We ran LC-ωPBE-D3(BJ)/SMD//B3LYP-D4 with no outer waters on the aqueous equilibrium [RuF4(H2O)2] + F⁻ ⇌ [RuF5(H2O)]⁻ + H2O (remark: the same calculation in ωB97M-V/SMD missed its lab check; the method's mean absolute error on like measurements is 8.8 log units) and found that its common logarithm of the equilibrium binding constant at 25 °C is 15.9.